First-principles data

(01-18)-oriented TlAgBi2Se4 surface (R-3m, No. 166) by r2SCAN+rVV10 => γ_surf 0.4 J/m2
Na2In2Bi2Sb5As (Pmn21, No. 31) by perturbation theory (r2SCAN) => ε∞ (AMSET input) 13.6
PtSnS (Pca21, No. 29) by r²SCAN => density ρ 9.82 g/cm³, energy relative to the most stable decomposition products -100 meV/atom, cohesive energy (E_coh) 4.63 eV/atom; vs experimental value: PtSnS (orthorhombic): density = 10.06 g/cm³ (X-ray density)
(10-12)-oriented TaMo2 surface (P-3m1, No. 164) by r²SCAN => work function φ 4.0 eV
(3 1 0)-oriented Ti4ON4 surface (I4/m, No. 87) by PBEsol => work function φ 3.4 eV
CaY4ReIr2AlH24 (P3m1, No. 156) by r²SCAN => density ρ 5.05 g/cm³, energy relative to the most stable decomposition products 27 meV/atom, cohesive energy (E_coh) 3.56 eV/atom
(2 1 1)-oriented Ca3SbO surface (Pm-3m, No. 221) by r²SCAN => work function φ 2.8 eV
HfNb3C3N (P4mm, No. 99) by r²SCAN => net spin moment 0.0 Bohr magnetons per atom
Ni2Be3Si (R3m, No. 160) by r²SCAN => unscreened plasma frequency ωp from the r²SCAN functional 3.51 eV, r2SCAN resistivity of a square wire of width 8 nm at room temperature 43.8 μΩ-cm, r2SCAN electron-phonon resistivity at 77 K in the Ziman approximation 2.92 μΩ-cm, Drude relaxation time at room temperature (r2SCAN) 15.8 fs, phonon-limited temperature coefficient of resistivity α (300 K) 0.407 % per K, resistivity anisotropy ρ_max/ρ_min (r2SCAN) 1.03
Mn2Ni8Ga3Al2Si (R-3m, No. 166) by r²SCAN => enthalpy of formation -0.5 eV/atom
TiVON (P4/mmm, No. 123) by r²SCAN => K0 246 GPa
KZrS2 (R-3m, No. 166) by r²SCAN => enthalpy of formation -1.8 eV/atom
(1 1 1)-oriented Sc3InO6 surface (Pcca, No. 54) by r²SCAN => γ_surf 1.1 J/m2
CaMn4O5 (R-3m, No. 166) by r2SCAN+U => average linear thermal expansion coefficient at room temperature from r2SCAN+U in the full quasi-harmonic approximation 14.3 ppm/°C, proportion of the positive part of the thermal expansion coefficient α at room temperature cancelled by phonons with Grüneisen parameter γ < 0, from r2SCAN with a Hubbard U correction 0.00 %
Ni2TeS3 (R-3m) by r2SCAN+rVV10, quasi-harmonic to first order => orientationally averaged coefficient of linear thermal expansion α at room temperature from r2SCAN with van der Waals interactions 4.1 ppm/°C, r²SCAN mean coefficient of linear thermal expansion (CLTE) between 300 and 1000 K 4.4 ppm/°C, r2SCAN Grüneisen parameter γ at room temperature 0.35, constant-volume thermal pressure coefficient at room temperature from the r2SCAN functional 0.72 MPa/K
PdScTe (Pnma) by r²SCAN => net spin moment 0.0 Bohr magnetons per atom
Li5MgZnAs3 (P63mc) by DD-RSH-CAM with spin-orbit coupling => theoretical DD-RSH-CAM minimum direct gap minus fundamental gap 0.00 eV
(2 2 1)-oriented Cu3GaS4 surface (P-43m, No. 215) by r²SCAN => γ_surf 0.6 J/m2
Mg2RuO4 (Fd-3m, No. 227) by r²SCAN => K0 167 GPa
VP2 (C2/m, No. 12) by r²SCAN => K0 160 GPa
Be7SnTe8 (P3m1, No. 156) by PBEsol => density ρ 5.35 g/cm³, energy relative to the most stable decomposition products 41 meV/atom
HfZrAl6 (I4/mmm, No. 139) by r²SCAN => enthalpy of formation -0.5 eV/atom
Li18ZnNi3Mn4(CO3)8F18 (P3, No. 143) by derived from harmonic phonons (r2SCAN, with PBEsol+U's Born charges) => volumetric lattice heat capacity CV/V at 298 K from r2SCAN harmonic phonons 3.26 MJ/(m³·K)
Mg3BiN (P63/mmc, No. 194) by r²SCAN => cell volume per atom 17 Å^3/atom